Simulation summary

At the r2SCAN on r2SCAN+rVV10 geometries level, a surface O atom (bonded to H and Hf, and to Mo of the adsorbate; accepting an H bond from O; 0.1 Å above the adsorbate-free surface's top heavy atom) beside intact adsorbed Mo(NtBu)2(NMe2)2 on HfO₂(1̄11) (monoclinic, hydroxylated, 2.3 terminal OH nm⁻² + 2.3 bridging OH nm⁻²) (surface concentration Γ = 0.57 nm⁻²) shows a ground-state partial charge on O from Bader analysis of -1.27 e and an atoms-in-molecules (AIM) charge on O with the core vacancy present and its charge counted of -0.83 e.